Simulation summary

## unsupported (010) nanosheet comprising 6 cationic layers of orthorhombic Pca21-Hf0.5Zr0.5O2, c as the polar axis, Hf layers alternating with Zr layers, each surface carrying 3 adsorbed H2O per 27 Å²
r2SCAN+rVV10 results
remark: not checked against measurements
effective coordination number (ECoN) of cation layer 1, counted from the surface (average of the two surfaces): 6.8
effective coordination number (ECoN) of cation layer 2, counted from the surface (average of the two surfaces): 6.8
effective coordination number (ECoN) of cation layer 3, counted from the surface (average of the two surfaces): 6.8

## t-HfO2 (112) slab in vacuum (P42/nmc, 8 cation layers), indexed with a = 3.6 Å, b = 3.6 Å, c = 5.2 Å, (2×1) surface cell, unpassivated
r2SCAN+rVV10 results
remark: not checked against measurements; it may have no barrier to the lower form; only metastable
effective coordination number (ECoN) of cation layer 1, counted from the surface (average of the two surfaces): 5.3
effective coordination number (ECoN) of cation layer 2, counted from the surface (average of the two surfaces): 6.1
effective coordination number (ECoN) of cation layer 3, counted from the surface (average of the two surfaces): 7.1
effective coordination number (ECoN) of cation layer 4, counted from the surface (average of the two surfaces): 6.6

## t-ZrO2 (110) slab in vacuum (P42/nmc, 6 cation layers), indexed in a 3.6 × 3.6 × 5.2 Å basis, double-sided HF adsorption, 2 per side per 26 Å² cell
r2SCAN+rVV10 results
remark: not checked against measurements
effective coordination number (ECoN) of cation layer 1, counted from the surface (average of the two surfaces): 7.5
effective coordination number (ECoN) of cation layer 2, counted from the surface (average of the two surfaces): 6.3
effective coordination number (ECoN) of cation layer 3, counted from the surface (average of the two surfaces): 6.7